crystal & symmetry & functional & average volume per atom [A^3/atom] \\
\hline
PbCa$_{2}$Rb$_{3}$Br$_{9}$ & P-3m1 & r2SCAN+rVV10 & 37 \\
SnCo$_{4}$Sb$_{12}$ & Im-3 & DFT-r2SCAN & 22 \\
AlTeS$_{2}$ & R-3m & DFT-r2SCAN & 22 \\
AlGeI & Cmcm & r2SCAN+rVV10 & 30 \\
NpAgBr$_{5}$ & C2/c & r2SCAN+U & 36 \\
Al$_{2}$La$_{5}$Ge$_{2}$ & Cmce & DFT-r2SCAN & 30 \\
AlMgAg$_{2}$Se$_{4}$ & I-4 & r2SCAN+rVV10 & 25 \\
SnPu$_{2}$Tl$_{3}$Te$_{6}$ & C2/m & r2SCAN+rVV10 & 35 \\
Pd8Sn2Bi & C2/m & DFT-r2SCAN & 17 \\
BiCaKCl$_{6}$ & P-31c & r2SCAN+rVV10 & 31 \\
Ga$_{2}$GeTe$_{4}$ & I-42m & r2SCAN+rVV10 & 33 \\
GaInZnSe$_{2}$S$_{2}$ & P1 & DFT-r2SCAN & 24 \\